First-principles data

| Crystal | Symmetry | Case | Theory | Remark | CQ(⁹¹Zr) [MHz] |
|---|---|---|---|---|---|
| HfZrO4 | Pc | W on Hf's site next to Y on Hf's site, polar orthorhombic phase, Hf and Zr in alternate (001) planes, charge 0, spin 1/2, about C1 symmetry, nucleus: Zr with 7 O at 2.03 to 2.27 Å, 3.49 Å from the atom with the most spin | r²SCAN on HSE06 geometries | not checked against measurements | 23.2 |